Computed values

Calculations on Ga7AlSe5S3 (P3m1) with HSE06+D3(BJ) yield a theoretical widest gap near the Fermi level of 1.967 eV and a theoretical gap between filled and empty levels of 1.967 eV.

With HSE, we obtain for P substituting for Se in PdSiS2Se (C2/m) (1 in 6) a theoretical widest gap near the Fermi level of 1.410 eV, a theoretical gap between filled and empty levels of 1.410 eV, a net spin moment of the cell of 1 μB and a largest spin moment on one atom of 0.344 μB.

With HSE, we obtain for Ge_As (site 2 of 2) in In7As4Sb3 (R3) (substitution level 1/8) a theoretical widest gap near the Fermi level of 0.202 eV and a theoretical gap between filled and empty levels of 0.000 eV.

With evGW@r2SCAN, we obtain for ordered CsNa0.5Li1.5As (Pm) a theoretical widest gap near the Fermi level of 1.425 eV and a theoretical gap between filled and empty levels of 1.425 eV.

Calculations on As_O (site 1 of 4) in Ba2ZnO3 (C2/c) (substitution level 1/12) with HSE (remark: doubtful: the run may have ended in a false, metastable or unconverged electronic or spin state) yield a theoretical widest gap near the Fermi level of 1.800 eV, a net spin moment of the cell of 0.000 μB and a largest spin moment on one atom of 0.000 μB.

With HSE, we obtain for O_N (site 2 of 2) in Al3NPAs (P1) (substitution level 1/4) a theoretical widest gap near the Fermi level of 0.573 eV and a theoretical gap between filled and empty levels of 0.000 eV.

Calculations on In_Al^0 in CuInAl4O8 (F-43m) (56-atom host supercell) with HSE yield a theoretical widest gap near the Fermi level of 1.747 eV and a theoretical gap between filled and empty levels of 1.747 eV.

Calculations on CsRbAuP (P21/m) with HSE yield a theoretical widest gap near the Fermi level of 1.357 eV and a theoretical gap between filled and empty levels of 1.357 eV.

With DD-r2SCANH, we obtain for Mg_Na in K2NaInBr4 (P2/m) (substitution level 1/4) a theoretical widest gap near the Fermi level of 3.594 eV, a theoretical gap between filled and empty levels of 0.062 eV, a net spin moment of the cell of 1 μB and a largest spin moment on one atom of 0.073 μB.

With HSE, we obtain for Al3NP2 (P-4m2) a theoretical widest gap near the Fermi level of 1.135 eV and a theoretical gap between filled and empty levels of 1.135 eV.

Calculations on Sn_Ga (site 3 of 3) in ordered In0.125Ga0.5Al0.375P (Pm) (substitution level 1/8) with r²SCAN yield a theoretical widest gap near the Fermi level of 1.554 eV and a theoretical gap between filled and empty levels of 0.000 eV.

With rMGGAC, we obtain for Ge_Si (4-fold site) in Co3Si7 (Im-3m) (doped with 7.14% germanium) a theoretical widest gap near the Fermi level of 0.339 eV and a theoretical gap between filled and empty levels of 0.339 eV.